First-principles data

Formula & Symmetry & Theory & Magnetic moment per atom [Bohr magnetons per atom] \\
\hline
Mg₂PtSr & No. 63 & r²SCAN & 0.0 \\
AsGa₃InP₃ & No. 38 & r2SCAN+rVV10 & 0.0 \\
C₂K₂O₆Zn & No. 12 & r²SCAN & 0.0 \\
BaPbBiSb & Pmmm & r2SCAN+rVV10 & 0.0 \\
PdBeSi & F-43m & GGA-PBEsol & 0.0 \\
P₂RhSi₂ & No. 15 & r²SCAN & 0.0 \\
HfZrTc & Cmcm & r²SCAN & 0.0 \\
rutile titanium(IV) oxide & - & r2SCAN+rVV10 & 0.0 \\